## orthorhombic SrCaPb [Pnma]
LDA results
remark: doubtful: it includes the strain energy of another functional's geometry
ΔHf: -0.7 eV per atom